We ran PBE+D3(BJ) on a two-dimensional crystal of monoclinic NbMoS4 [Cm, no. 8] (number of layers: 2) and found that its DOS near EF (about ±0.2 eV) is 0.496 states/eV per atom. We ran RPBE on orthorhombic TiPtSi2(1 0 0) [Pmn21, no. 31] (slab thickness = 8.0 Å) and found that its DOS near EF (about ±0.2 eV) is 0.483 states/eV per atom. We ran DFT-PBEsol on neutral Hf_Zr (site 2 of 2) in orthorhombic ordered Hf0.25Zr0.75O2 [Pmm2, no. 25] (24-atom supercell, referenced to the pure elements) and found that its E_form is -0.30 eV. We ran PET-MAD-S 1.6 (machine-learned potential) on trigonal InSc2N3 [P3m1, no. 156] and found that its atomic volume is 14.9 A^3/atom. We ran PBEsol+D3(BJ) on cubic ordered CdTe0.25S0.75 [P-43m, no. 215] and found that its atomic volume is 26.5 A^3/atom. When Ga substituting for Si (site 2 of 2) in GeSi3O8 [C2] (1 in 6) is calculated with DFT-PBE, the substitution energy E_sub is 5.69 eV. When cubic Y4CaCdSe8 [F-43m, no. 216] is calculated with PET-MAD-S 1.6 (machine-learned potential), the GH is 14.36 GPa, the Young's modulus (Voigt–Reuss–Hill average) is 39.45 GPa, the maximum phonon frequency at Γ (simulation cell) is 226.7 cm-1, the mixing energy relative to Y2CaSe4 and Y2CdSe4 in the Fd-3m structure is 3.929 meV per atom, the Poisson's ratio from the Hill-averaged bulk and shear moduli is 0.373 and the longitudinal wave velocity of the polycrystalline aggregate is 3.959 km s⁻¹. When Zn_In in tetragonal KInTe2 [I4/mcm, no. 140] (1/8 substitution) is calculated with DFT-r2SCAN, the theoretical widest DOS gap near the Fermi level EF is 1.345 eV and the theoretical energy gap between occupied and unoccupied states is 0.000 eV. We ran DFT-PBE on tetragonal Mo2Ga5(1 0 0) [P4/mbm, no. 127] (slab thickness = 9.1 Å) and found that its DOS near EF (about ±0.2 eV) is 0.529 states/eV per atom. When orthorhombic ordered CuIn0.5Al1.5 [Fmm2, no. 42] is calculated with DFT-PBEsol, the atomic volume is 15.7 A^3/atom. We ran DFT-PBEsol on monoclinic ordered In0.75Ga0.25P0.5As0.5(0 1 0) [Cm, no. 8] (slab thickness = 4.2 Å) and found that its theoretical energy band gap is 1.62 eV. We ran PET-MAD-S 1.6 (machine-learned potential) on orthorhombic WRuO4 [Cmmm, no. 65] and found that its lowest ω_opt(Γ) (< 0 if imaginary) is 128.1 cm-1. When the (11-20) surface of Hf2CH [R-3m] (6.5 Å film) is calculated with DFT-PBEsol, the theoretical energy band gap is 0.00 eV. We ran DFT (LDA) on WMo3Co4 [P-6m2] (remark: doubtful) and found that its DOS near EF (about ±0.4 eV) is 1.180 states/eV per atom and its maximum local spin moment is 0.396 Bohr magnetons. When a two-dimensional crystal of monoclinic AlSe (aluminum monoselenide) [C2/m, no. 12] (number of layers: 4) is calculated with r2SCAN+D4, the electron affinity χ is 3.46 eV. When tetragonal IrCoAl2 [P4/mmm, no. 123] is calculated with DFT-PBEsol, the unit-cell parameter a is 2.922 angstrom and the c-axis length is 5.792 angstrom.